* Li4Ba3Sb4 [#71]: r2SCAN+rVV10 net spin moment 0.00 μB/atom
* NaMgPO4·H2O [Pmn21]: DD-r2SCANH E_g^dir − E_g (DD-r2SCANH) 0.02 eV
* CdGaAlTe4 [I-4], start: r²SCAN: GW (G₀W₀@r2SCAN) calculated band-gap energy 2.61 eV
* KAuTe [#72]: HSE06 calculated band-gap energy 2.55 eV
* CuInTe2 [I-42d]: r²SCAN formation energy -0.37 eV per atom; vs expt.: formation enthalpy -107.1 kJ/mol
* MnB2O4 [#5]: r2SCAN+U volume per atom 8.4 Å³ per atom
* CaMg4CdP4 [#164]: r2SCAN+rVV10 net spin moment 0.00 μB/atom
* NbVCl4 [#13]: r2SCAN+U+rVV10 highest magnetic moment on any atom 2.34 μ_B, μ_0M_s 0.00 T, FM stabilisation energy against the most favourable competing order -207 meV per magnetic atom
* LiMgH2(BH4) [#111]: r²SCAN volume per atom 9.3 Å³ per atom
* Mg(OH)2·H2O [P21]: r2SCAN+rVV10 volume per atom 7.3 Å³ per atom
* MgFeCo [#74]: PBE volume per atom 13.6 Å³ per atom
* Ba2Mn3As4 [#38], element: Mn: r2SCAN+U+V mean r2SCAN linear-response U 5.13 eV, average metal–ligand intersite Hubbard V from linear response (r2SCAN) 0.12 eV
* Ti2TcOs [#225]: r²SCAN formation energy -0.70 eV per atom
* RbYb2Br5 [#140]: r2SCAN+rVV10 ρ 5.89 g/cm^3, energy relative to competing phases 20 meV atom⁻¹, cohesive energy 3.73 eV per atom
* Zn3As2 [I-42d]: HSE06 formation energy -0.20 eV per atom; vs expt.: Zn3As2 (phase not stated): formation enthalpy -32 kcal/mol (298 K)
* Cs5CuAs2 [#166]: r²SCAN r2SCAN electronic dielectric constant 6.59
* Cs2MnCrO4 [#20]: PBE volume per atom 19.4 Å³ per atom
* Zr3Ni7B2 [#166]: r²SCAN ρ 8.05 g/cm^3, energy relative to competing phases 108 meV atom⁻¹, cohesive energy 5.63 eV per atom, N(E_F) 0.87 per eV per atom
* Al3SbSe4 [Pnma]: r2SCAN+rVV10 formation energy -0.82 eV per atom
* Cs3MnFeS4 [#1]: PBE formation energy -0.98 eV per atom
* ThCrSi [P4/nmm]: PBE formation energy -0.41 eV per atom
* YCo2As2 [I4/mmm]: PBE volume per atom 15.9 Å³ per atom
* SrVHO2 [#123], transition: Néel: PBE force theorem, Monte Carlo Néel temperature T_N from force-theorem exchange parameters 258 K; vs expt.: Néel temperature 378 K
* Cs2AlH2(BH4) [#63], gap: HSE06, wavelength: 589, thickness: 500: r2SCAN with independent particles and HSE06's gap, at long wavelengths long-wavelength refractive index (IPA) 1.92, static birefringence Δn (IPA) 0.505